According to optB86b-vdW on r²SCAN geometries, lithium diffusion via vacancies in copper dialuminide (CuAl2) (No. 140) (Al-site species + V_Al pair, chemical-potential range cut off by elemental precipitation or spontaneous vacancies, stability against other compounds not imposed) (remark: the same calculation in r2SCAN missed its lab check; an upper bound; diffusion in real samples may be far faster) has a Cu-rich activation energy for diffusion via equilibrium vacancies of 1.59 eV and an Al-rich activation energy for diffusion via equilibrium vacancies of 1.83 eV.

At the rev-vdW-DF2//r²SCAN+rVV10 level, aniline adsorbed on bare GaN(10-10) (undissociated, 1.01 molecules/nm²) (remark: not checked against measurements) shows a ΔE_ads (negative means binding) of -1.80 eV.

According to r²SCAN+rVV10//rev-vdW-DF2, SiClF3 adsorbed on Si-terminated MnP-type RhSi(011) (axes b < a < c) (remark: the same calculation in rev-vdW-DF2 missed its lab check on binding energies) has a harmonic Gibbs free energy of adsorption at 10 Pa and 200 °C of 0.78 eV, a harmonic Gibbs free energy of adsorption at 10 Pa and 300 °C of 1.01 eV and a harmonic Gibbs free energy of adsorption at 10 Pa and 400 °C of 1.23 eV.

At the r²SCAN-D4/SMD//B3LYP-D4 level, Mo–O bond cleavage in MoO2(OH)-OMoO2OH (a cluster model of MoO3) by HF together with H3O⁺ in aqueous solution (via initial addition of the incoming ligand to the metal, 1 M etchant as a preformed complex, 3 added explicit waters) (remark: this method missed its lab check; includes the metal's uptake of water; the metal may hold too few waters; forms with a further bridge, which can be much lower, were left out) shows a ΔG of the reactant complex vs. separated reactants (25 °C) of 29.0 kJ mol⁻¹, a ΔG of the first intermediate (bond unbroken, new non-aqua ligand on the metal) vs. separated reactants at 25 °C of -1.7 kJ mol⁻¹, a ΔG(separated reactants → TS2) at 25 °C (H transfer) of 10.8 kJ mol⁻¹, a Gibbs free energy of the second intermediate (bond intact, new non-water ligand on the metal) relative to the separated reactants at 25 °C of 14.2 kJ mol⁻¹ and a relative Gibbs energy of the post-reaction complex (25 °C, separated reactants as zero) of 20.6 kJ mol⁻¹.

According to HSE06 on r²SCAN geometries, an In atom (bonded to 4 O; 3.78 Å from the defect) at interstitial H (charge -1; as H on metal; nearest metals In at 1.7 Å, In at 3.1 Å, In at 3.2 Å, Ga at 3.4 Å and Ga at 3.5 Å) in non-crystalline In–Ga–Zn oxide with [In]:[Ga]:[Zn] = 2:2:1 (remark: such values missed their lab check, which had only other elements; a learned potential made the glass; usually not the lowest form at this charge; includes a lasting rearrangement of the glass) has a ¹¹⁵In C_Q of 259 MHz.

At the PBEsol on HSE06 geometries level, interstitial Fe in α-Al2O3 (R-3c) (charge +3, spin 1/2, about Ci symmetry, nucleus: Al with 6 O at 1.80 to 2.10 Å, 2.85 Å from the atom with the most spin, mean of 2 alike, the lower in isotropic coupling's size of 2 such) shows a ²⁷Al nuclear quadrupole coupling constant (NQCC) of -2.87 MHz and a spin-up minus spin-down electron count in the atom's Voronoi cell of 0.001 electrons.

According to r2SCAN, an In atom (with a share of the trapped electrons; neighbours O at 2.21, 2.28, 2.32, 2.33 and 2.36 Å; nearest metal Ga at 3.23 Å; 1.97 Å from the defect) at an O vacancy (charge 0; the missing O was bonded to 3 In and 1 Zn; nearest metals In at 1.9 Å, In at 2.0 Å, In at 2.4 Å, Zn at 2.7 Å and Ga at 3.6 Å) in non-crystalline In–Ga–Zn oxide with [In]:[Ga]:[Zn] = 4:1:1 (remark: not checked against measurements; a learned potential made the glass; it may ionize in a larger cell; with the core hole its sign may differ) has an In 1s binding energy shift without final-state effects, relative to the In average in the defect-free film of 0.50 eV and an In 1s binding energy shift in the initial-state approximation, relative to the same atom without the defect of 0.48 eV.

According to RPBE//r²SCAN+rVV10, the reaction Br(g) → Br(surface) on Si(100)-p(2×2) + 6.8 Br/nm², adsorbed on the bare buckled-dimer surface (surface unit cell of 1.18 nm²) (remark: r2SCAN+rVV10 missed its lab check on metals) has a mean reaction energy between zero coverage and this coverage of -3.03 eV.

According to ωB97M-V without VV10//ωB97X-D3(BJ), gaseous WO2H (name: hydridodioxotungsten) has a molecular dipole moment of 3.56 D.

At the scalar-relativistic CCSD(T) level, an isolated S⁰–Ga⁰ atom pair (lowest-energy state found, with respect to the isolated atoms) (remark: not checked against measurements) shows an interatomic potential energy U(r) at r = 1.1 Å of 45.83 eV, an interatomic potential energy U(r) at r = 1.2 Å of 28.98 eV, an interatomic potential energy U(r) at r = 1.3 Å of 17.43 eV, an interatomic potential energy U(r) at r = 1.4 Å of 9.555 eV, an interatomic potential energy U(r) at r = 1.5 Å of 4.294 eV and an interatomic potential energy U(r) at r = 1.6 Å of 0.881 eV.

According to PBEsol on rescaled r²SCAN geometries, a suspended (100)-oriented film, 1.04 nm in thickness, of ruthenium monoaluminide (RuAl) (No. 221) (7-atomic-layer slab, Al termination on both surfaces, ordered H overlayer adsorbed on the upper one at a coverage of 5.6 atoms/nm², 300 K, current ∥ [010]) (remark: not checked against measurements) has a Sharvin conductance per unit width with EF shifted by -0.2 eV of 12.0 G₀/nm, a Sharvin conductance per unit width with EF shifted by -0.1 eV of 11.7 G₀/nm, a Sharvin conductance per unit width with EF shifted by +0.1 eV of 8.98 G₀/nm and a Sharvin conductance per unit width with EF shifted by +0.2 eV of 7.84 G₀/nm.

At the HSE06 level, BaAl2Si2 (No. 139) (geometry optimized at the r²SCAN level) shows a Sharvin conductance per unit area through the (001) plane of 0.152 ×10¹⁵ S/m², a Sharvin conductance per unit area through the (100) plane of 0.173 ×10¹⁵ S/m², a Sharvin conductance per unit area through the (110) plane of 0.177 ×10¹⁵ S/m², a Sharvin conductance per unit area through the (101) plane of 0.173 ×10¹⁵ S/m² and a Sharvin conductance per unit area through the (111) plane of 0.177 ×10¹⁵ S/m².